DFT results

Q: What does rVV10 give for neutral antisite Te on the Se sublattice (site 2 of 3) in In2Ga2Se3Te in Cm (supercell size: 48 atoms, reference: pure elements)?
A: The formation energy E_f is 0.6 eV.

Task: estimate the DFT (LDA) result for a neutral Se vacancy defect (site 3 of 3) in Hf2Zr2S5Se3 in Pm (supercell size: 24 atoms, reference: pure elements) (remark: doubtful: it includes the strain energy of another functional's geometry).
Answer: formation energy E_f 3.7 eV